Calculated properties

Ta2Ni8Cu2Zn5Al3 in P4mm, #99 was studied in r2SCAN, where its elastic shear modulus equals 58 GPa and its Young modulus equals 157 GPa.
TiFe4ZnSi2 in P4/mmm, #123 was studied in r2SCAN, where its E_form equals -0.21 eV per atom.
Mn3CoAl10 in P6_3/mmc, #194 was studied in r2SCAN, where its largest local moment equals 2.48 μB, its magnetization equals 0.00 T, its absolute spin polarisation at the Fermi level equals 0.00 % and its lowest energy among non-FM spin configurations, referenced to FM equals -64 meV per magnetic atom.
Ni2Al6O11 in P1, #1 was studied in r2SCAN+U, where its magnetization M equals 0.00 μ_B/atom.
Y4Sc5Zr2Rh9B16 in P6/mmm (temperature: 1600) was studied in PET-MAD, where its maximum minus minimum axial CTE (300–1600 K, uMLIP MD) equals 0.7 ppm/K.
CaSn8 in R-3m, #166 was studied in r2SCAN with spin-orbit coupling, where its E_inv (r2SCAN, negative for inverted bands) equals -0.05 eV.
Zn2MoO5 in Immm, #71 was studied in r2SCAN, where its V/N equals 12.6 Å3/atom.
Within r2SCAN, VTcO4 in I4_1md, #109 is found to have an altermagnetic (AM) stabilisation energy ΔE = min(E_non-AM) − min(EAM) of -13.9 meV per magnetic atom.
Within r2SCAN+rVV10, Ni2InSb3 in Pm is found to have a V/N of 22.5 Å3/atom.
The (023) surface of Nb4SiC2 in Cmcm was studied in r2SCAN, where its surface energy equals 2.42 J/m2.
a KBiMgIrO6(11-20) slab in R3, #146 was studied in r2SCAN, where its surface energy equals 0.87 J/m2.
Within r2SCAN+U, Sr3MnO5 in C2/c (remark: the magnetic order is undecided) is found to have a largest local moment of 2.70 μB, a magnetization of 0.09 T and a lowest energy among non-FM spin configurations, referenced to FM of -4 meV per magnetic atom.